Computed values

## monoclinic Sr₂MgAl₃ (space group #8)
r²SCAN results
mean distance from Al to its 10 nearest neighbours: 3.238 Å